## TaPb2CGe2 (No. 156)
DFT-PBEsol results
formation energy: 0.94 eV/atom

## VNbCSi (R3m)
LAK results
remark: doubtful: it includes the strain energy of another functional's geometry
formation energy: -0.36 eV/atom

## InLi3O2 (Cmme)
DFT-PBE results
formation energy: -1.31 eV/atom

## TiIr3Al8 (No. 65)
SCAN results
remark: doubtful: it includes the strain energy of another functional's geometry
formation energy: -0.62 eV/atom